amorphous Si0.35Al0.26Mg0.23B0.16O0.669N0.594
functional: r2SCAN+rVV10
remark: a learned potential made the glass
vibrational specific heat (harmonic, T = 500 K): 1.04 J g⁻¹ K⁻¹
vibrational specific heat (harmonic, T = 600 K): 1.10 J g⁻¹ K⁻¹

amorphous Si0.7Mg0.3O0.523N0.785
functional: r2SCAN+rVV10
remark: a learned potential made the glass
vibrational specific heat (harmonic, T = 100 K): 0.217 J g⁻¹ K⁻¹
vibrational specific heat (harmonic, T = 150 K): 0.382 J g⁻¹ K⁻¹
vibrational specific heat (harmonic, T = 200 K): 0.527 J g⁻¹ K⁻¹
vibrational specific heat (harmonic, T = 250 K): 0.649 J g⁻¹ K⁻¹
vibrational specific heat (harmonic, T = 300 K): 0.750 J g⁻¹ K⁻¹
vibrational specific heat (harmonic, T = 400 K): 0.897 J g⁻¹ K⁻¹

amorphous Si50S50
functional: r2SCAN+rVV10
remark: a learned potential made the glass
vibrational specific heat (harmonic, T = 100 K): 0.324 J g⁻¹ K⁻¹
vibrational specific heat (harmonic, T = 150 K): 0.459 J g⁻¹ K⁻¹
vibrational specific heat (harmonic, T = 200 K): 0.559 J g⁻¹ K⁻¹
vibrational specific heat (harmonic, T = 250 K): 0.630 J g⁻¹ K⁻¹
vibrational specific heat (harmonic, T = 300 K): 0.678 J g⁻¹ K⁻¹
vibrational specific heat (harmonic, T = 400 K): 0.736 J g⁻¹ K⁻¹

amorphous SiO1.479N0.347
functional: r2SCAN+rVV10
remark: a learned potential made the glass
vibrational specific heat (harmonic, T = 100 K): 0.231 J g⁻¹ K⁻¹
vibrational specific heat (harmonic, T = 150 K): 0.384 J g⁻¹ K⁻¹
vibrational specific heat (harmonic, T = 200 K): 0.515 J g⁻¹ K⁻¹
vibrational specific heat (harmonic, T = 250 K): 0.627 J g⁻¹ K⁻¹
vibrational specific heat (harmonic, T = 300 K): 0.722 J g⁻¹ K⁻¹
vibrational specific heat (harmonic, T = 400 K): 0.868 J g⁻¹ K⁻¹

amorphous 34.7TiO2–15.6Nb2O5–27.7ZrO2–22SiO2 (mol%)
functional: r2SCAN+rVV10
remark: a learned potential made the glass
vibrational specific heat (harmonic, T = 500 K): 0.669 J g⁻¹ K⁻¹
vibrational specific heat (harmonic, T = 600 K): 0.697 J g⁻¹ K⁻¹

amorphous 52.4Al2O3–38.1Y2O3–9.5ZrO2 (mol%)
functional: r2SCAN+rVV10
remark: a learned potential made the glass
vibrational specific heat (harmonic, T = 500 K): 0.689 J g⁻¹ K⁻¹
vibrational specific heat (harmonic, T = 600 K): 0.717 J g⁻¹ K⁻¹

amorphous Cu50Nb12.5Ni12.5Ti12.5Zr12.5
functional: DFT (r2SCAN)
remark: a learned potential made the glass
vibrational specific heat (harmonic, T = 100 K): 0.233 J g⁻¹ K⁻¹
vibrational specific heat (harmonic, T = 150 K): 0.294 J g⁻¹ K⁻¹
vibrational specific heat (harmonic, T = 200 K): 0.322 J g⁻¹ K⁻¹
vibrational specific heat (harmonic, T = 250 K): 0.337 J g⁻¹ K⁻¹
vibrational specific heat (harmonic, T = 300 K): 0.345 J g⁻¹ K⁻¹
vibrational specific heat (harmonic, T = 400 K): 0.354 J g⁻¹ K⁻¹

amorphous Sn71Ga21In8 oxide
functional: r2SCAN+rVV10
remark: a learned potential made the glass
vibrational specific heat (harmonic, T = 100 K): 0.160 J g⁻¹ K⁻¹
vibrational specific heat (harmonic, T = 150 K): 0.241 J g⁻¹ K⁻¹
vibrational specific heat (harmonic, T = 200 K): 0.305 J g⁻¹ K⁻¹
vibrational specific heat (harmonic, T = 250 K): 0.353 J g⁻¹ K⁻¹
vibrational specific heat (harmonic, T = 300 K): 0.388 J g⁻¹ K⁻¹
vibrational specific heat (harmonic, T = 400 K): 0.434 J g⁻¹ K⁻¹

amorphous Si0.58Al0.42O0.632N0.772
functional: r2SCAN+rVV10
remark: a learned potential made the glass
vibrational specific heat (harmonic, T = 100 K): 0.198 J g⁻¹ K⁻¹
vibrational specific heat (harmonic, T = 150 K): 0.358 J g⁻¹ K⁻¹
vibrational specific heat (harmonic, T = 200 K): 0.503 J g⁻¹ K⁻¹
vibrational specific heat (harmonic, T = 250 K): 0.627 J g⁻¹ K⁻¹
vibrational specific heat (harmonic, T = 300 K): 0.730 J g⁻¹ K⁻¹
vibrational specific heat (harmonic, T = 400 K): 0.881 J g⁻¹ K⁻¹

amorphous Fe66Nb20B14
functional: DFT (r2SCAN)
remark: a learned potential made the glass
vibrational specific heat (harmonic, T = 500 K): 0.418 J g⁻¹ K⁻¹
vibrational specific heat (harmonic, T = 600 K): 0.423 J g⁻¹ K⁻¹

amorphous 85.7SnO2–9.1Ga2O3–5.1In2O3 (mol%)
functional: r2SCAN+rVV10
remark: a learned potential made the glass
vibrational specific heat (harmonic, T = 500 K): 0.454 J g⁻¹ K⁻¹
vibrational specific heat (harmonic, T = 600 K): 0.470 J g⁻¹ K⁻¹

amorphous 78.8SiO2–18.2Na2O–3B2O3 (mol%)
functional: r2SCAN+rVV10
remark: a learned potential made the glass
vibrational specific heat (harmonic, T = 100 K): 0.326 J g⁻¹ K⁻¹
vibrational specific heat (harmonic, T = 150 K): 0.485 J g⁻¹ K⁻¹
vibrational specific heat (harmonic, T = 200 K): 0.611 J g⁻¹ K⁻¹
vibrational specific heat (harmonic, T = 250 K): 0.714 J g⁻¹ K⁻¹
vibrational specific heat (harmonic, T = 300 K): 0.799 J g⁻¹ K⁻¹
vibrational specific heat (harmonic, T = 400 K): 0.927 J g⁻¹ K⁻¹

amorphous Sn55Zn45 oxide
functional: r2SCAN+rVV10
remark: a learned potential made the glass
vibrational specific heat (harmonic, T = 100 K): 0.180 J g⁻¹ K⁻¹
vibrational specific heat (harmonic, T = 150 K): 0.264 J g⁻¹ K⁻¹
vibrational specific heat (harmonic, T = 200 K): 0.329 J g⁻¹ K⁻¹
vibrational specific heat (harmonic, T = 250 K): 0.377 J g⁻¹ K⁻¹
vibrational specific heat (harmonic, T = 300 K): 0.411 J g⁻¹ K⁻¹
vibrational specific heat (harmonic, T = 400 K): 0.455 J g⁻¹ K⁻¹

amorphous Sn63Zn26In11 oxide
functional: r2SCAN+rVV10
remark: a learned potential made the glass
vibrational specific heat (harmonic, T = 100 K): 0.170 J g⁻¹ K⁻¹
vibrational specific heat (harmonic, T = 150 K): 0.250 J g⁻¹ K⁻¹
vibrational specific heat (harmonic, T = 200 K): 0.311 J g⁻¹ K⁻¹
vibrational specific heat (harmonic, T = 250 K): 0.357 J g⁻¹ K⁻¹
vibrational specific heat (harmonic, T = 300 K): 0.391 J g⁻¹ K⁻¹
vibrational specific heat (harmonic, T = 400 K): 0.434 J g⁻¹ K⁻¹

amorphous Co60P20Zr15Si5
functional: DFT (r2SCAN)
remark: a learned potential made the glass
vibrational specific heat (harmonic, T = 100 K): 0.223 J g⁻¹ K⁻¹
vibrational specific heat (harmonic, T = 150 K): 0.306 J g⁻¹ K⁻¹
vibrational specific heat (harmonic, T = 200 K): 0.352 J g⁻¹ K⁻¹
vibrational specific heat (harmonic, T = 250 K): 0.379 J g⁻¹ K⁻¹
vibrational specific heat (harmonic, T = 300 K): 0.396 J g⁻¹ K⁻¹
vibrational specific heat (harmonic, T = 400 K): 0.414 J g⁻¹ K⁻¹

amorphous Si0.75Al0.25O0.371N1.003
functional: r2SCAN+rVV10
remark: a learned potential made the glass
vibrational specific heat (harmonic, T = 100 K): 0.182 J g⁻¹ K⁻¹
vibrational specific heat (harmonic, T = 150 K): 0.339 J g⁻¹ K⁻¹
vibrational specific heat (harmonic, T = 200 K): 0.483 J g⁻¹ K⁻¹
vibrational specific heat (harmonic, T = 250 K): 0.608 J g⁻¹ K⁻¹
vibrational specific heat (harmonic, T = 300 K): 0.712 J g⁻¹ K⁻¹
vibrational specific heat (harmonic, T = 400 K): 0.868 J g⁻¹ K⁻¹